HSE06 + transition-state theory with r2SCAN prefactors predicts that H_i defect in amorphous In-Ga-Zn oxide, cation ratio In:Ga:Zn = 1:1:2 (sample average) (remark: a learned potential made the glass; the activation energy is too high, to judge by measurements) has a log10 of the defect diffusion coefficient in cm²/s at 100 °C, with the Fermi level at the CBM and trapping at charge -1 of -17.4 and a log10 of the defect diffusion coefficient in cm²/s at 200 °C, with the Fermi level at the CBM and trapping at charge -1 of -14.0.
DFT-HSE06 gives a scandium substitutional on zirconium (Sc_{Zr}) in baddeleyite (zirconia) (charge +1, spin 1, about C1 symmetry, nucleus: O with 1 Sc at 2.19 Å and 2 Zr at 2.19 to 2.30 Å, 2.73 Å from the atom with the most spin) (remark: a lower, rearranged state exists) an a_iso(¹⁷O) of -25.9 MHz, an anisotropic ¹⁷O hyperfine coupling constant b (A∥ = a + 2b) of -58.5 MHz, a CQ(¹⁷O) of -13.8 MHz, a quadrupole asymmetry parameter of 0.12, a Voronoi spin population of the atom of 0.829 electrons and a spin-up minus spin-down s occupation in the atom's PAW sphere of 0.012 electrons.